First-principles data

CaNiF4 (C2/c)
functional: r2SCAN+U
closest Ni–F contact distance: 1.89 Å
closest Ca–F contact distance: 2.24 Å

MgZnSe2 (P-4m2)
functional: r2SCAN meta-GGA
no: 2.293
nc: 2.262

Mg2SnSiAs4 (I-4), holes
functional: HSE06+SOC
maximum power factor divided by relaxation time at room temperature with a Seebeck coefficient magnitude of at least 100 μV/K: 10 ×10¹⁰ W/(m K² s)

Gd2Hf2O5S2 (I4/mmm), at a temperature of 600 K
functional: r2SCAN meta-GGA
intragrain lattice thermal conductivity along a for a grain size of 100 nm: 3.2 W/m-K
intragranular κ_lat along the b axis (grain size 100 nm): 3.2 W/m-K
lattice thermal conductivity along the c axis within a single 100 nm grain: 1.3 W/m-K

Ba4SrAu2O8 (I4/mmm)
functional: r2SCAN meta-GGA
remark: without LO-TO splitting
maximum zone-center phonon frequency (no LO-TO splitting): 549 1/cm

Hg2Sb2O7 (Fd-3m)
functional: r2SCAN meta-GGA
volume: 12.8 Å³/atom

Rb3Al2(PO4)3 (Cmc21)
functional: r2SCAN meta-GGA
hull distance: 6 meV/atom
cohesion energy: 5.40 eV atom⁻¹
density ρ: 3.02 g/cm3

K3NaTh2O6 (C2/c)
functional: r2SCAN meta-GGA
remark: without LO-TO splitting
maximum zone-center phonon frequency (no LO-TO splitting): 558 1/cm